DFT results

With r²SCAN on HSE06 geometries, we obtain for the Nb<sub>Hf</sub>-Sn<sub>Hf</sub> associate in m-hafnia (charge 0, spin 1/2, about C1 symmetry, nucleus: O with 1 Nb at 2.16 Å and 3 Hf at 2.16 to 2.26 Å, 2.16 Å from the atom with the most spin) (remark: in a test radical the isotropic part was over 25% off the all-electron value) a ¹⁷O isotropic hyperfine coupling constant of -3.34 MHz and a ¹⁷O anisotropic HFCC A<sub>aniso</sub> (A∥ = A<sub>iso</sub> + 2A_aniso) of -4.52 MHz.